First-principles data

| Formula | System | Theory | Permanent dipole moment [D] |
|---|---|---|---|
| gaseous TaEtCl4 | name: tetrachloro(ethyl)tantalum | ωB97M-V without VV10//ωB97X-D3(BJ) | 1.71 |
| gaseous B(OEt) | name: ethoxoboron | ωB97M-V without VV10//ωB97X-D3(BJ) | 4.33 |